Calculated properties

At the HSE06+D3(BJ) level, triclinic As2OSeS [P1] (remark: doubtful: the cell and its end members may not have kept one structure) shows an energy relative to the composition-weighted average of As2OS2 and As2OSe2 in their P1 forms of 14.76 meV per atom.